| crystal | symmetry | system | method | remark | result |
|---|---|---|---|---|---|
| amorphous In-Ga-Zn oxide (In:Ga:Zn = 1:3:2) | - | O atom (bonded to 1 Ga and 3 Zn at 1.88 to 2.11 Å), defect-free, quenched sample 7 | HSE06 on r2SCAN geometries | such values missed their lab check; a learned potential made the glass | C_Q(¹⁷O) -1.97 MHz |
| HfCl$_{4}$ on an AlN(10$\bar{1}$0) slab terminated by one NH$_{2}$ per top Al atom and one H per top N atom | - | adsorbed as the whole molecule, 1.08 per square nanometre | RPBE-D3//r2SCAN+rVV10 | not checked against measurements | adsorption energy, defined as E(adsorbate/surface) − E(surface) − E(free adsorbate) -1.98 eV |
| low-density a-InGaZnO$_{4}$ model with ρ = 5.53 g·cm⁻³ | - | O atom (bonded to 3 In and 1 Zn at 1.96 to 2.28 Å), pristine structure from quench run 2 | HSE06 on r2SCAN geometries | such values missed their lab check; a learned potential made the glass | C_Q(¹⁷O) 2.72 MHz |
| polar orthorhombic Hf$_{0.5}$Zr$_{0.5}$O$_{2}$ (space group Pca2₁) | - | biaxially strained (-2%) (001) film, single Hf$_{16}$Zr$_{16}$O$_{64}$ SQS, coherent polarization reversal through the tetragonal structure | LDA | not checked against measurements | switching barrier E$_{b}$ 57.0 meV per formula unit; c-axis spontaneous polarization, half the polarization change on switching 62.1 μC/cm² |
| 2H-molybdenum(IV) sulfide | - | (P$_\text{S}$–H$_\text{i}$) defect complex, 2H polytype, at the measured lattice, charge 0, C3v symmetry, local vibrational mode: the 2nd highest of 2, a bend or wag of H across its bond to P, 2-fold degenerate | RPBE | - | harmonic frequency ω 561 cm-1 |
| SiHCl$_{2}$* → SiHCl* + Cl* on the Si-terminated NbSi$_{2}$(10$\bar{1}$2) surface | - | - | optB88-vdW//rev-vdW-DF2 | the same calculation in rev-vdW-DF2 missed its lab check | E$_{a}$ from the adsorbed reactant 0.22 eV |
| H$_{2}$O on the clean bixbyite Y$_{2}$O$_{3}$(111) surface | - | coverage 0.52 per nm², reacted: split into OH (on Y) and H (on O), 1 O-H bond opened | RPBE-D3//r2SCAN+rVV10 | other products may be lower | reactive adsorption energy from the gas (negative if exothermic) -2.10 eV |
| polar orthorhombic (Pca21) Hf$_{0.5}$Zr$_{0.5}$O$_{2}$ with Y on 6.25% of the cation sites and compensating vacancies on 1.56% of the O sites | - | biaxially strained (-1%) (111) film, single Hf$_{15}$Zr$_{15}$Y$_{2}$O$_{63}$ SQS, coherent polarization reversal by exchange of the polar and nonpolar spacer layers | LDA | the same calculation in r2SCAN+rVV10 missed its lab check; real films switch at far lower fields | homogeneous-switching coercive field from the path's steepest slope, forward 9.2 MV/cm; intrinsic switching field from the maximum slope of the energy path, backward 7.6 MV/cm |
| gaseous MoF5(NH2)⁺ | - | doublet, cation of: amidopentafluoromolybdenum | ωB97X-D3(BJ) | - | largest fluorine–molybdenum–nitrogen bond angle 180 ° |
| amorphous WO$_{3}$, OH coverage 4.1 nm⁻² (native WOx model) | - | reaction MoCl5 → MoCl4* + Cl* at a full inhibitor layer of butanethiol (bound by BuSH + OH* → C4H9S* + H2O; 4.1 per nm²), less one molecule per cell,, 1.46 nm² periodic slab model | optB88-vdW//r2SCAN+rVV10 | not checked against measurements; from a constrained structure, not a true saddle; one patch of a glass that a learned potential made | transition-state energy referenced to the reactants at infinite separation -0.09 eV; activation energy from the adsorbed state 1.46 eV; change in transition-state energy due to the inhibitor (inhibited − uninhibited, most favorable site on each) 0.73 eV |
| Zn substituting for Ni at the Σ3 (112)[1$\bar{1}$0] symmetric tilt grain boundary in NiAl with the CsCl structure | - | area per solute atom of 0.80 nm² | r²SCAN | not checked against measurements | ΔE$_{seg}$ for the lowest-energy segregation site, bulk NiAl substitutional reference (negative = attractive) -0.34 eV |
| CrO$_{2}$F$_{2}$(s) | - | P21/c, layered, Z(primitive) = 4 | rev-vdW-DF2 | this method missed its lab check on differences between like compounds; melting and decomposition are ignored; the volume may be wrong, to judge by measurements; the crystal's bond lengths may be wrong, to judge by measurements; this functional's sublimation energies depend on the pseudopotentials | common logarithm of the equilibrium vapor pressure in Pa at -175 °C 2.8; common logarithm of the equilibrium vapor pressure in Pa at -125 °C 6.7; common logarithm of the equilibrium vapor pressure in Pa at 25 °C 10.3; subl. temp. (VP = 1 mmHg) 93 K |
| O-vacancy defect near the interface of an amorphous ZrO$_{2}$ film on amorphous SiO$_{2}$ | - | 0.3 Å into the amorphous ZrO2 from interface 1, total charge +1, reaction: H in the O vacancy → the vacancy + H on a nearby anion | HSE | one path at one site in one model; may include a change elsewhere in the stack; not checked against measurements | forward activation energy 2.01 eV; backward barrier 0.17 eV; energy difference between final and initial states, E$_{f}$ − E$_{i}$ 1.84 eV |
| amorphous Si2N2O with 1.7 NH2, 3.4 OH and 3.4 NH per nm² | - | reaction N-H* + SiMe3(NMe2) → N-SiMe3* + HNMe2 (SiMe3(NMe2) = (dimethylamino)trimethylsilane), 1.18 nm² cell, gas at 10 Pa | transition-state theory on rev-vdW-DF2//r2SCAN+rVV10 | this method missed its lab check on sticking probabilities; its edge-sharing tetrahedra may be unusually reactive; one patch of a glass that a learned potential made; the slab has a lower form; with estimated vibrations | log10 of the surface reaction rate constant relative to the adsorbed state, k in s⁻¹, T = 250 °C -0.2 |
| ditantalum nitride | P$\bar{3}$m1 | random distribution of H on the N sublattice, 18% of N sites, equivalent to 6.1 per 100 total lattice sites, no thermal vibrations, isotropic average | r2SCAN + Kubo-Greenwood on PBEsol geometries | not checked against measurements | residual resistivity ρ$_{0}$ 76.0 micro-ohm cm; ρ$_{res}$/c (c = defect concentration) 13 μΩ cm per % of sites |
| β-Ga$_{2}$O$_{3}$ (010) surface without adsorbates | - | N atom (in C2H6N; bonded to 2 C, and to 2 Ga of the surface) of the adsorbed product of the step SiMe3(NMe2) → SiMe3* + NMe2*, areal coverage of 0.73 per square nanometer | PBEsol ΔSCF on r2SCAN+rVV10 geometries | not checked against measurements; the surface is metastable, as it has a lower form; the product may have lower forms | N 1s core-level shift relative to N bonded to 2 C and one Si in gas-phase SiMe3(NMe2) 1.18 eV |
| cleavage of adsorbed SiBrCl$_{2}$ into adsorbed SiBrCl and one Cl adatom on the Si-terminated (021) face of TiSi$_{2}$ in the C49 structure (lattice constants ordered a < c < b) | - | - | RPBE//rev-vdW-DF2 | the saddle has no imaginary mode on a rigid slab; the barrier may be too low, as DFT didn't follow the whole path | E$_{a}$ from the adsorbed reactant 0.65 eV |
| single gas-phase pair of neutral Co and Hf atoms | - | lowest state identified, spin-unrestricted SCF | scalar-relativistic ωB97M-V | unlike r2SCAN's | number of excess majority-spin electrons at a distance of 0.4 Å 3 |
| amorphous InGaZnO_x (In/Ga/Zn molar ratio 2/1/1) | - | O atom (bonded to 3 In and 1 Ga; to 4 In without the defect; 2.51 Å from the defect) at interstitial H (charge -1; as a hydroxyl; nearest metals In at 2.5 Å, In at 2.7 Å, Zn at 2.7 Å, In at 2.8 Å and Ga at 3.0 Å) | r²SCAN | such values missed their lab check; a learned potential made the glass; metals trap two of the electrons, and in HSE06 such forms are almost never as stable as charge +1; includes a lasting rearrangement of the glass | C_Q(¹⁷O) 1.29 MHz; EFG asymmetry parameter η 0.49 |
| bare (0001) face of ruthenium | - | reaction Ru(dmbd)(CO)3 → Ru(dmbd)(CO)3* (between the inhibitors; Ru(dmbd)(CO)3 = tricarbonyl(2,3-dimethylbutadiene)ruthenium) at a full inhibitor layer of (dimethylamino)trimethylsilane (bound by SiMe3(NMe2) → SiC5H14N* + ½ H2; 1.9 per nm²), 1.57 nm² periodic slab model | optB88-vdW//r2SCAN+rVV10 | not checked against measurements; the inhibitors move aside, over an unknown barrier | energy change of reaction from isolated reactants to adsorbed products -2.26 eV |
| silicon | - | (In$_\text{Si}$–Sn$_\text{Si}$) defect complex, charge 0, spin 1/2, about C3v symmetry, nucleus: Si with 4 Si at 2.34 to 2.36 Å, 6.14 Å from the atom with the most spin, mean of 3 alike | DD-PBE0 on HSE06 geometries | the isotropic part lacks core polarization | A$_{iso}$(²⁹Si) -6.71 MHz; axial spin-dipolar term b of the ²⁹Si A-tensor (A∥ = a$_{iso}$ + 2b) -3.71 MHz |
| HfO$_{2}$ in the tetragonal P42/nmc phase with 6.25% cerium substitution on the cation sublattice | - | coherent with the (001) plane of the polar phase at 0% biaxial strain, in its own most stable orientation, one SQS supercell (Hf$_{30}$Ce$_{2}$O$_{64}$) | r²SCAN | not checked against measurements; the tetragonal cell has distorted in this method | calculated VBM–CBM gap (counting any defect levels) 2.55 eV |
| gaseous triaz | - | name: the neutral radical of the 1,3-diisopropyltriazenido ligand | binary-encounter-Bethe (BEB) theory on Hartree-Fock orbitals with an ωB97M-V threshold | not checked against measurements | total cross section for ionization by electron impact at 70 eV 20.3 Å²; total cross section for ionization by electron impact at 100 eV 20.1 Å²; total cross section for ionization by electron impact at 200 eV 16.3 Å²; total cross section for ionization by electron impact at 500 eV 9.66 Å²; total cross section for ionization by electron impact at 1000 eV 5.88 Å² |
| Ti impurity at the fcc Cu Σ9 (114)[1$\bar{1}$0] symmetric tilt GB | - | solute coverage 0.92 atoms/nm² | r²SCAN | this method missed its lab check; a lower structure may exist | minimum segregation energy over all sites, relative to the most stable bulk Cu site (negative if bound) -0.42 eV |
| gas-phase ion-pair formation e⁻ + PH2(NHtBu) → PH2⁻ + NHtBu⁺ (rearranged) + e⁻ | - | - | r2SCAN-D4//ωB97X-D3(BJ) | not checked against measurements | thermodynamic energy threshold E$_{thr}$ at 0 K 6.67 eV |
| 4H-silicon carbide | P6$_{3}$mc | (Ti$_\text{Si}$–V$_\text{Si}$) defect complex, 4H polytype, charge -3, spin 1/2, on the hexagonal site of Si and the quasi-cubic site of Si, about C1 symmetry, nucleus: C with 3 Si at 1.80 to 1.82 Å, 3.37 Å from the atom with the most spin | DD-PBE0 on HSE06 geometries | rough, as it's sensitive to the k-mesh | A$_{iso}$(¹³C) 15.6 MHz; b(¹³C) (where A∥ = a + 2b) 6.98 MHz |
| gaseous AlMe2(SiH3) | - | - | PBE0-D3(BJ) | - | coordination bond length Al-C, central atom to ligand 1.956 angstrom; coordination bond length Al-Si, central atom to ligand 2.464 angstrom; IAO atomic charge at the Al centre 0.93 e; net atomic charge of the central aluminum atom by Bader partitioning 2.19 e |
| 2D GeSe (monolayer, SnS prototype) | - | with -2% biaxial strain applied, after relaxing an initially polar structure | r²SCAN | not checked against measurements | lattice parameter in the armchair direction 4.658 angstrom; lattice parameter (zigzag) 3.678 angstrom; distance between the top and bottom atomic planes 2.61 angstrom; armchair-axis polar displacement δ of the metal atoms 0.588 angstrom; σ$_{AC}$ (2D stress along armchair, positive for tension) -0.78 N/m; stress along the zig-zag direction (2D, positive for tension) -1.45 N/m |
| Cl-loss channel forming FeCl(CO)$_{4}$⁻ in DEA to gaseous FeCl$_{2}$(CO)$_{4}$ | - | - | ωB97M-V//ωB97X-D3(BJ) | not checked against measurements; far from the other functionals; the double hybrid and the other functionals disagree | thermodynamic energy threshold E$_{thr}$ at 0 K 0.49 eV |
| Hf$_{0.25}$Zr$_{0.75}$O$_{2}$ in the monoclinic P21/c structure with 3.12% O-site vacancies, uncompensated | - | fully relaxed, single Zr$_{24}$Hf$_{8}$O$_{62}$ SQS | HSE | not checked against measurements | calculated VBM–CBM gap (counting any defect levels) 1.64 eV |
| bond-breaking step that turns adsorbed Hf(NH$_{3}$)Br$_{4}$ into adsorbed Hf(NH$_{3}$)Br$_{3}$ plus bromine adatom on Hf/N-terminated HfN(100) | - | - | harmonic transition-state theory on RPBE//rev-vdW-DF2 | the program warned about an electronic state | log10(k$_{1}$/s⁻¹), forward step, T = 200 °C 5.1; log10(k$_{1}$/s⁻¹), forward step, T = 300 °C 6.4; log10(k$_{1}$/s⁻¹), forward step, T = 400 °C 7.4; log10 of the site-normalized backward rate constant in s⁻¹ at unit coverages, 300 °C 8.4 |
| rutile TiO2 with 2 Al for Ti and 1 O vacancy in 16 formula units | - | lowest arrangement found, (101) film strained 50% of the way to the lattice of MoO2, space group P1 | LDA | not checked against measurements; the rutile cell can't hold a distortion that may lower it; for one orientation of the dopants | energy of the strained cell relative to the stress-free cell 30.8 meV per formula unit; mean in-plane stress (positive for tension) 6.8 GPa; film in-plane strain set through the basal cell parameter (positive in tension) 3.07 %; in-plane strain ε$_{c}$ imposed through lattice constant c (tensile > 0) -2.65 % |